Calculated properties

We ran GGA-PBE on Ba$_{3}$Ti$_{2}$PbO$_{9}$ (Amm2, orthorhombic) (at 8 GPa) and found that its longest Pb bond length in the first coordination shell is 2.154 Å and its volume change is -5.586 %. We ran GGA-PBE on SrPbTi2O6 (Imm2) (-1.5% uniaxial strain along [001]) and found that its longest Pb bond length in the first coordination shell is 3.124 Å and its average lateral strain is 0.205 %. When Cs2PbO3 (Cmcm) (+2% biaxial strain in the (001) plane) is calculated with GGA-PBEsol, the longest Pb bond length in the first coordination shell is 2.198 Å and the strain along the (001) plane normal is -0.886 %. We ran r²SCAN on lead zirconate (Amm2, orthorhombic) (-1% [010] uniaxial strain) and found that its longest Pb bond length in the first coordination shell is 2.651 Å and its average lateral strain is 0.329 %. We ran GGA-PBEsol on PZT 50/50 (Pmm2, orthorhombic) ((001)-plane biaxial strain: +0.5%) and found that its longest Pb bond length in the first coordination shell is 2.917 Å and its strain along the (001) plane normal is -0.752 %. We ran r²SCAN on Pb$_{3}$ZrTi$_{2}$O$_{9}$ (Cmmm, orthorhombic) (at 1.5 GPa) and found that its longest Pb bond length in the first coordination shell is 3.020 Å and its volume change is -0.860 %. When PbGa$_{2}$O$_{4}$ (Cc, monoclinic) ((001)-plane biaxial strain: -0.75%) is calculated with GGA-PBE, the longest Pb bond length in the first coordination shell is 2.434 Å and the strain along the (001) plane normal is 0.487 %. When Pb$_{3}$CdSeTe$_{3}$ (Pmmm, orthorhombic) (-1.2% [010] uniaxial strain) is calculated with GGA-PBEsol, the longest Pb bond length in the first coordination shell is 3.226 Å and the average lateral strain is 0.093 %. When Pb3F5I (Cmc21) (at 1.5 GPa) is calculated with GGA-PBEsol, the longest Pb bond length in the first coordination shell is 2.976 Å and the volume change is -3.887 %. When lead sesquioxide (Cmcm, orthorhombic) is calculated with GGA-PBEsol, the longest Pb bond length in the first coordination shell is 2.887 Å. When Pb$_{2}$SiC (Pmm2, orthorhombic) (-3.6% [001] uniaxial strain) is calculated with rev-vdW-DF2, the longest Pb bond length in the first coordination shell is 3.183 Å and the average lateral strain is 1.088 %. When Cs$_{2}$PbSnI$_{6}$ (Pmc2$_{1}$, orthorhombic) is calculated with LDA, the longest Pb bond length in the first coordination shell is 3.310 Å. When cotunnite (lead chloride) ((010)-plane biaxial strain: +2.4%) is calculated with GGA-PBEsol, the longest Pb bond length in the first coordination shell is 3.136 Å and the strain along the (010) plane normal is -2.137 %. When PbGe$_{9}$ (Imm2, orthorhombic) is calculated with GGA-PBE, the longest Pb bond length in the first coordination shell is 2.737 Å. We ran GGA-PBEsol on BaPbTi$_{2}$O$_{6}$ (Amm2, orthorhombic) (at 3 GPa) and found that its longest Pb bond length in the first coordination shell is 2.909 Å and its volume change is -2.333 %. When ZrPbSi$_{2}$O$_{8}$ (Pmmm, orthorhombic) (at 2.5 GPa) is calculated with GGA-PBE, the longest Pb bond length in the first coordination shell is 2.131 Å and the volume change is -1.377 %. When Sr$_{4}$PdPb (Pmn2$_{1}$, orthorhombic) (-1.2% [010] uniaxial strain) is calculated with GGA-PBE, the longest Pb bond length in the first coordination shell is 3.873 Å and the average lateral strain is 0.362 %. We ran GGA-PBEsol on Pb$_{7}$SnS$_{4}$Se$_{4}$ (Cmmm, orthorhombic) ((100)-plane biaxial strain: -1%) and found that its longest Pb bond length in the first coordination shell is 3.015 Å and its strain along the (100) plane normal is 0.738 %. We ran GGA-PBEsol on K$_{4}$PbI$_{6}$ (Pbam, orthorhombic) (+3% [001] uniaxial strain) and found that its longest Pb bond length in the first coordination shell is 3.225 Å and its average lateral strain is -0.733 %. We ran rev-vdW-DF2 on Pb$_{2}$SnO$_{3}$ (P2$_{1}$/m, monoclinic) (-1.2% [100] uniaxial strain) and found that its longest Pb bond length in the first coordination shell is 2.375 Å and its average lateral strain is 0.140 %.